Simulation summary

Q: What does harmonic transition-state theory on optB88-vdW//rev-vdW-DF2 give for the elementary step *CH$_{2}$CHCH$_{2}$ → *CH$_{2}$CHCH + *H on the Ni/Si-terminated (010) facet of NiSi in the cell setting with b < a < c (remark: the same calculation in rev-vdW-DF2 missed its lab check on barriers)?
A: The log₁₀ of the forward rate constant k$_{f}$ (s⁻¹) at 200 °C is 5.9, the log₁₀ of the forward rate constant k$_{f}$ (s⁻¹) at 300 °C is 7.2, the log₁₀ of the forward rate constant k$_{f}$ (s⁻¹) at 400 °C is 8.0 and the log10 of the reverse rate constant in s⁻¹ at 300 °C, per site at unit coverages is 7.2.

Task: estimate the harmonic transition-state theory on RPBE//rev-vdW-DF2 result for NH$_{3}$* → NH$_{2}$* + H* on Mo(321) precovered with 14.4 NH/nm² (supercell area of 1.11 nm²) (remark: the search may have missed a lower arrangement of the layer).
Answer: log₁₀ of the forward rate constant k$_{f}$ (s⁻¹) at 200 °C 7.2, log₁₀ of the forward rate constant k$_{f}$ (s⁻¹) at 300 °C 8.0, log₁₀ of the forward rate constant k$_{f}$ (s⁻¹) at 400 °C 8.7 and log10 of the reverse rate constant in s⁻¹ at 300 °C, per site at unit coverages -2.4

Task: estimate the harmonic transition-state theory on rev-vdW-DF2 result for the ALD surface step NH$_{3}$* + F* → NH$_{2}$* + HF* on Ir(211) with 12.8 nm⁻² of preadsorbed F (supercell area of 1.09 nm²) (remark: this method missed its lab check on clean surfaces' barriers; the layer rearranges into a higher form than its reference, and a lower one may exist).
Answer: base-10 logarithm of the per-site forward rate constant in s⁻¹ at 200 °C and unit coverages 0.6, base-10 logarithm of the per-site forward rate constant in s⁻¹ at 300 °C and unit coverages 2.9 and base-10 logarithm of the per-site forward rate constant in s⁻¹ at 400 °C and unit coverages 4.6

Q: What does harmonic transition-state theory on RPBE//rev-vdW-DF2 give for the reaction Sc(Me-amd)Cp2* → Sc(Me-amd)(Cp)* + (Cp)* on Al/Sc-terminated Al3Sc(111) precovered with 2.5 CH3CH(CH2)CH3 per nm² (2.03 nm² cell, Me-amd: N,N'-dimethylacetamidinate) (remark: the barrier may be far too high, as the path may not begin at the reactant's lowest pose; the barrier may be far too high, as the top wasn't joined to the reactant; no saddle, as the path falls straight to the products; may be too fast, as any rise to the separated fragments isn't counted; the reactant is unbound in this method, so this means little)?
A: The log₁₀ of the forward rate constant k$_{f}$ (s⁻¹) at 200 °C is -7.4, the log₁₀ of the forward rate constant k$_{f}$ (s⁻¹) at 300 °C is -3.9 and the log₁₀ of the forward rate constant k$_{f}$ (s⁻¹) at 400 °C is -1.5.

Task: estimate the harmonic transition-state theory on optB88-vdW//rev-vdW-DF2 result for the fragmentation of adsorbed Al(C$_{2}$H$_{5}$)$_{2}$ into Al(C$_{2}$H$_{5}$) and C$_{2}$H$_{5}$ adspecies on Al-terminated Ni$_{2}$Al$_{3}$(10-11) (remark: the same calculation in rev-vdW-DF2 missed its lab check on barriers; the saddle has no imaginary mode on a rigid slab).
Answer: log₁₀ of the forward rate constant k$_{f}$ (s⁻¹) at 200 °C 12.3, log₁₀ of the forward rate constant k$_{f}$ (s⁻¹) at 300 °C 12.3, log₁₀ of the forward rate constant k$_{f}$ (s⁻¹) at 400 °C 12.3 and log10 of the reverse rate constant in s⁻¹ at 300 °C, per site at unit coverages 6.0

Q: What does harmonic transition-state theory on r2SCAN+rVV10//rev-vdW-DF2 give for the reaction Rh(acac)(cod)* → Rh(cod)* + acac* on Rh(111) precovered with 10.2 Si per nm² (1.57 nm² cell, acac: acetylacetonate, cod: 1,5-cyclooctadiene) (remark: the same calculation in rev-vdW-DF2 missed its lab check on clean surfaces' barriers; a bond is so stretched that an adsorbate may be little more than its pieces; an adsorbed state may be short-lived; only an estimate, as no saddle converged; the slab's lower magnetic state isn't used; may be too fast, as any rise to the separated fragments isn't counted)?
A: The log₁₀ of the forward rate constant k$_{f}$ (s⁻¹) at 200 °C is 9.3, the log₁₀ of the forward rate constant k$_{f}$ (s⁻¹) at 300 °C is 9.9 and the log₁₀ of the forward rate constant k$_{f}$ (s⁻¹) at 400 °C is 10.3.

Q: What does harmonic transition-state theory on rev-vdW-DF2 give for the elementary step HCl* → Cl* + H* over the silicon-terminated (112) facet of tetragonal WSi$_{2}$ with fluorine preadsorbed at 12.1 atoms nm⁻² (supercell area of 1.24 nm²) (remark: this method missed its lab check on clean surfaces' barriers; the surface itself rearranges; the layer has a lower arrangement that the search missed; the layer rearranges into a higher form than its reference, and a lower one may exist; the search may have missed a lower arrangement of the layer; may include a further rebuilding of the surface; the saddle is mainly another motion than the bond's breaking)?
A: The log₁₀ of the forward rate constant k$_{f}$ (s⁻¹) at 200 °C is 2.5, the log₁₀ of the forward rate constant k$_{f}$ (s⁻¹) at 300 °C is 4.2 and the log₁₀ of the forward rate constant k$_{f}$ (s⁻¹) at 400 °C is 5.3.

Q: What does harmonic transition-state theory on rev-vdW-DF2 give for the elementary reaction Al(CH$_{3}$)$_{2}$ClF(ads) + ZrF$_{3}$(ads) → Zr(CH$_{3}$)F$_{3}$(ads) + Al(CH$_{3}$)ClF(ads) on the Al-terminated (110) surface of ZrAl$_{3}$ (D0_23) (remark: this method missed its lab check on barriers; the saddle is only one stage's, and another may be higher; the barrier may be too low, as DFT didn't follow the whole path; DFT didn't follow the whole path)?
A: The base-10 logarithm of the per-site forward rate constant in s⁻¹ at 200 °C and unit coverages is 2.4, the base-10 logarithm of the per-site forward rate constant in s⁻¹ at 300 °C and unit coverages is 4.0, the base-10 logarithm of the per-site forward rate constant in s⁻¹ at 400 °C and unit coverages is 5.2 and the log10 of the reverse rate constant in s⁻¹ at 300 °C, per site at unit coverages is -1.7.

Q: What does harmonic transition-state theory on RPBE//rev-vdW-DF2 give for the reaction Ru(dmbd)(CO)3* + O* → Ru(CH3C(CH2)C(CH2)CH2)(CO)3* + OH* on Ru(10-15) (dmbd: 2,3-dimethylbutadiene)?
A: The base-10 logarithm of the per-site forward rate constant in s⁻¹ at 200 °C and unit coverages is -5.6, the base-10 logarithm of the per-site forward rate constant in s⁻¹ at 300 °C and unit coverages is -2.4, the base-10 logarithm of the per-site forward rate constant in s⁻¹ at 400 °C and unit coverages is -0.1 and the log10 of the reverse rate constant in s⁻¹ at 300 °C, per site at unit coverages is 1.7.

Q: What does harmonic transition-state theory on r2SCAN+rVV10//rev-vdW-DF2 give for the reaction Al(C2H5)(EtCp)* → Al(EtCp)* + C2H5* on Al/Ru-terminated RuAl(110) (remark: the same calculation in rev-vdW-DF2 missed its lab check on barriers; an adsorbate's ring lies on the surface, and has nearly left its metal; the slab's lower magnetic state isn't used)?
A: The log₁₀ of the forward rate constant k$_{f}$ (s⁻¹) at 200 °C is 6.3, the log₁₀ of the forward rate constant k$_{f}$ (s⁻¹) at 300 °C is 7.2 and the log₁₀ of the forward rate constant k$_{f}$ (s⁻¹) at 400 °C is 7.9.

Task: estimate the harmonic transition-state theory on RPBE//rev-vdW-DF2 result for the reaction SiH3CH3* → SiH2CH3* + H* on Si-terminated CoSi2(111) precovered with 1.3 iPr-amd per nm² (1.49 nm² cell, iPr-amd: N,N'-diisopropylacetamidinate) (remark: the reactant is unbound in this method, so this means little).
Answer: log₁₀ of the forward rate constant k$_{f}$ (s⁻¹) at 200 °C -6.2, log₁₀ of the forward rate constant k$_{f}$ (s⁻¹) at 300 °C -3.2 and log₁₀ of the forward rate constant k$_{f}$ (s⁻¹) at 400 °C -1.1

Q: What does harmonic transition-state theory on optB88-vdW//rev-vdW-DF2 give for the reaction Cu(hfac)* + H* → Cu* + Hhfac* on Al/Cu-terminated η2-CuAl(001) (axes b < c < a) (Hhfac: hexafluoroacetylacetone (enol), hfac: hexafluoroacetylacetonate) (remark: the same calculation in rev-vdW-DF2 missed its lab check on barriers; the saddle is only one stage's, and another may be higher; DFT didn't follow the whole path)?
A: The base-10 logarithm of the per-site forward rate constant in s⁻¹ at 200 °C and unit coverages is -4.0, the base-10 logarithm of the per-site forward rate constant in s⁻¹ at 300 °C and unit coverages is -1.0, the base-10 logarithm of the per-site forward rate constant in s⁻¹ at 400 °C and unit coverages is 1.1 and the log10 of the reverse rate constant in s⁻¹ at 300 °C, per site at unit coverages is 4.9.

Task: estimate the harmonic transition-state theory on r2SCAN+rVV10//rev-vdW-DF2 result for the reaction Hf(cyclo[CCHCHCHCH])(Cp)* → Hf(Cp)* + cyclo[CCHCHCHCH]* on Hf/N-terminated HfN(100) (remark: the same calculation in rev-vdW-DF2 missed its lab check on barriers; DFT didn't follow the whole path).
Answer: log₁₀ of the forward rate constant k$_{f}$ (s⁻¹) at 200 °C -3.6, log₁₀ of the forward rate constant k$_{f}$ (s⁻¹) at 300 °C -0.8, log₁₀ of the forward rate constant k$_{f}$ (s⁻¹) at 400 °C 1.2 and log10 of the reverse rate constant in s⁻¹ at 300 °C, per site at unit coverages 8.2

Task: estimate the harmonic transition-state theory on r2SCAN+rVV10//rev-vdW-DF2 result for TiCl$_{4}$* + SiH$_{3}$* → TiCl$_{3}$* + SiH$_{3}$Cl* on Ti$_{5}$Si$_{3}$(0001) (Si/Ti termination) (remark: the same calculation in rev-vdW-DF2 missed its lab check on barriers; run without spin, with rev-vdW-DF2's change with spin added; the program warned about an electronic state; a much lower path may exist; only an estimate, as no saddle converged; further bonds break past the saddle).
Answer: base-10 logarithm of the per-site forward rate constant in s⁻¹ at 200 °C and unit coverages -21.3, base-10 logarithm of the per-site forward rate constant in s⁻¹ at 300 °C and unit coverages -15.1, base-10 logarithm of the per-site forward rate constant in s⁻¹ at 400 °C and unit coverages -10.8 and log10 of the reverse rate constant in s⁻¹ at 300 °C, per site at unit coverages -22.3

Q: What does harmonic transition-state theory on RPBE//rev-vdW-DF2 give for PCH$_{3}$(ads) → CH$_{3}$(ads) + P(ads) on Al/Cu-terminated θ-CuAl$_{2}$(101)?
A: The log₁₀ of the forward rate constant k$_{f}$ (s⁻¹) at 200 °C is -0.3, the log₁₀ of the forward rate constant k$_{f}$ (s⁻¹) at 300 °C is 2.0, the log₁₀ of the forward rate constant k$_{f}$ (s⁻¹) at 400 °C is 3.6 and the log10 of the reverse rate constant in s⁻¹ at 300 °C, per site at unit coverages is 1.0.

Q: What does harmonic transition-state theory on rev-vdW-DF2 give for the surface reaction SiH$_{3}$Cl* → SiH$_{3}$* + Cl* on the silicon-terminated (111) face of C54-phase TiSi$_{2}$ at an initial CH$_{3}$CH(CH$_{3}$)O coverage of 4.4 per nm² (supercell area of 1.36 nm²) (remark: this method missed its lab check on clean surfaces' barriers; the surface itself rearranges; the layer rearranges into a lower form than its reference; an adsorbed state may be short-lived; the layer has a lower arrangement that the search missed; the saddle has no imaginary mode on a rigid slab; counts from the reactant's rearranged layer; the top may be too high, as its layer is in a higher form than the reactant's; the search may have missed a lower arrangement of the layer; further bonds break past the saddle)?
A: The log₁₀ of the forward rate constant k$_{f}$ (s⁻¹) at 200 °C is 1.5, the log₁₀ of the forward rate constant k$_{f}$ (s⁻¹) at 300 °C is 2.9 and the log₁₀ of the forward rate constant k$_{f}$ (s⁻¹) at 400 °C is 3.9.

Q: What does harmonic transition-state theory on RPBE//rev-vdW-DF2 give for AlH(CH$_{3}$)$_{2}$* → Al(CH$_{3}$)$_{2}$* + H* on Al/Ni-terminated NiAl(110) with 5.3 preadsorbed CH$_{3}$ per nm² (supercell area of 0.94 nm²)?
A: The log₁₀ of the forward rate constant k$_{f}$ (s⁻¹) at 200 °C is 10.8, the log₁₀ of the forward rate constant k$_{f}$ (s⁻¹) at 300 °C is 11.3, the log₁₀ of the forward rate constant k$_{f}$ (s⁻¹) at 400 °C is 11.6, the log10 of the reverse rate constant in s⁻¹ at 300 °C, per site at unit coverages is 9.8 and the log10 of the unblocked reaction probability per gas-surface encounter at 300 °C (no blocking by the layer) is -0.1.

Q: What does harmonic transition-state theory on optB88-vdW//rev-vdW-DF2 give for the reaction Ta((CH3)3CN)(HN(CH3)2)(N(CH3)2)2(NH2)* → Ta((CH3)3CN)(N(CH3)2)2(NH2)* + HN(CH3)2* on N-terminated ε-TaN(10-11) (remark: the same calculation in rev-vdW-DF2 missed its lab check on barriers; the barrier may be too low, as DFT didn't follow the whole path)?
A: The log₁₀ of the forward rate constant k$_{f}$ (s⁻¹) at 200 °C is 12.5, the log₁₀ of the forward rate constant k$_{f}$ (s⁻¹) at 300 °C is 12.6, the log₁₀ of the forward rate constant k$_{f}$ (s⁻¹) at 400 °C is 12.6 and the log10 of the reverse rate constant in s⁻¹ at 300 °C, per site at unit coverages is -7.3.

Task: estimate the harmonic transition-state theory on rev-vdW-DF2 result for the reaction RhCl(CO)2* + Si* → Rh(CO)2* + SiCl* on Si-terminated MnP-type RhSi(011) (axes b < a < c) precovered with 12.6 Si per nm² (supercell area of 1.58 nm²) (remark: this method missed its lab check on clean surfaces' barriers; the surface itself rearranges; an adsorbed state may be short-lived; it may split as it lands; the search may have missed a lower arrangement of the layer; may be too fast, as any rise to the separated fragments isn't counted).
Answer: base-10 logarithm of the per-site forward rate constant in s⁻¹ at 200 °C and unit coverages 7.3, base-10 logarithm of the per-site forward rate constant in s⁻¹ at 300 °C and unit coverages 8.2 and base-10 logarithm of the per-site forward rate constant in s⁻¹ at 400 °C and unit coverages 8.9

Q: What does harmonic transition-state theory on optB88-vdW//rev-vdW-DF2 give for the reaction SiClF2* → SiClF* + F* on Si-terminated HfSi(210) (axes b < c < a) (remark: the same calculation in rev-vdW-DF2 missed its lab check on barriers)?
A: The log₁₀ of the forward rate constant k$_{f}$ (s⁻¹) at 200 °C is 9.9, the log₁₀ of the forward rate constant k$_{f}$ (s⁻¹) at 300 °C is 10.4, the log₁₀ of the forward rate constant k$_{f}$ (s⁻¹) at 400 °C is 10.8 and the log10 of the reverse rate constant in s⁻¹ at 300 °C, per site at unit coverages is 10.0.